DFT results

Q: What does r2SCAN give for the (001) surface plane of NiIr4Ru4 (I4/mmm) (7.5 Å thick layer)?
A: The average nearest-neighbor distance is 2.557 Å, the film thickness (nucleus to nucleus) is 5.533 Å and the shortest interatomic distance is 2.525 Å.

Q: What does HSE06 give for the (10-10) surface plane of GaNiZr (P-62m) (17.7 Å thick layer)?
A: The calculated VBM–CBM gap is 0.00 eV.

Task: estimate the r2SCAN result for the (100) surface of Si3Ge2Sn (I-4m2) (6.0 Å film, hydrogen-capped).
Answer: surface energy referenced to the bulk and molecular H2 0.226 J/m²

Task: estimate the PBEsol result for the (110) surface plane of Fe5Si (P4/mmm) (7.9 Å thick layer).
Answer: surface energy per unit area 2.49 J/m²